Calculations on RaMgSbH (space group P3m1) with r²SCAN+SOC yield a CBM effective mass of 0.29 m0.
Calculations on CaPbTe2 (space group P4/mmm) with vdW-DF3-opt2 yield a CBM effective mass of 0.13 m0.
Calculations on Ga2Al2N3P (space group Cmm2) with M11-L yield a CBM effective mass of 0.26 m0.
With r2SCAN meta-GGA, we obtain for La3YSc4S12 (space group Pm) a CBM effective mass of 0.98 m0.